First-principles data

Calculations on Lu2Pd2In (P4/mbm) with DFT-r2SCAN yield a 5s-projected electron count per In site in the occupied bands of 1.1, an occupied In 5s band center relative to the Fermi level of -5.77 eV, a 5p-projected electron count per In site in the occupied bands of 2.3 and an occupied In 5p band center relative to the Fermi level of -2.42 eV.

Calculations on V2CrCo3Ga2 (Pn-3m) with DFT-r2SCAN yield a 3d-projected electron count per V site in the occupied bands of 3.9, an occupied V 3d band center relative to the Fermi level of -2.22 eV, a 3d-projected electron count per Cr site in the occupied bands of 5.2, an occupied Cr 3d band center relative to the Fermi level of -2.05 eV, a 3d-projected electron count per Co site in the occupied bands of 7.9 and an occupied Co 3d band center relative to the Fermi level of -2.10 eV.

With DFT-r2SCAN, we obtain for Sc2PdCuGa4 (Amm2) a 3d-projected electron count per Sc site in the occupied bands of 1.8, an occupied Sc 3d band center relative to the Fermi level of -2.06 eV, a 4d-projected electron count per Pd site in the occupied bands of 9.2, an occupied Pd 4d band center relative to the Fermi level of -4.03 eV, a 3d-projected electron count per Cu site in the occupied bands of 9.6 and an occupied Cu 3d band center relative to the Fermi level of -3.75 eV.

Calculations on Ba2Cu2S3 (C2/m) with r²SCAN+rVV10 yield a 5p-projected electron count per Ba site in the occupied bands of 6.0, an occupied Ba 5p band center relative to the valence band maximum of -13.07 eV, a 3d-projected electron count per Cu site in the occupied bands of 9.8, an occupied Cu 3d band center relative to the valence band maximum of -2.17 eV, a 3p-projected electron count per S site in the occupied bands of 5.3 and an occupied S 3p band center relative to the valence band maximum of -3.18 eV.

With DFT-r2SCAN, we obtain for PdPtCuAl (Pmmm) a 3p-projected electron count per Al site in the occupied bands of 2.1 and an occupied Al 3p band center relative to the Fermi level of -4.75 eV.

With r²SCAN+U+rVV10, we obtain for Na3Tl3CrBr8 (C2/m) a 6s-projected electron count per Tl site in the occupied bands of 1.9, an occupied Tl 6s band center relative to the valence band maximum of -4.54 eV, a 6p-projected electron count per Tl site in the occupied bands of 0.8, a 3d-projected electron count per Cr site in the occupied bands of 4.6, an occupied Cr 3d band center relative to the valence band maximum of -1.86 eV and a 4p-projected electron count per Br site in the occupied bands of 5.5.

With DFT-r2SCAN, we obtain for ErMn12 (I-4m2) a 5d-projected electron count per Er site in the occupied bands of 2.4, an occupied Er 5d band center relative to the Fermi level of -2.30 eV, a 3d-projected electron count per Mn site in the occupied bands of 5.6 and an occupied Mn 3d band center relative to the Fermi level of -3.38 eV.

With DFT-r2SCAN, we obtain for Cr3Ga4 (C2/m) a 3d-projected electron count per Cr site in the occupied bands of 5.0, an occupied Cr 3d band center relative to the Fermi level of -2.52 eV, a 4s-projected electron count per Ga site in the occupied bands of 1.1, an occupied Ga 4s band center relative to the Fermi level of -6.68 eV, a 4p-projected electron count per Ga site in the occupied bands of 2.2 and an occupied Ga 4p band center relative to the Fermi level of -3.80 eV.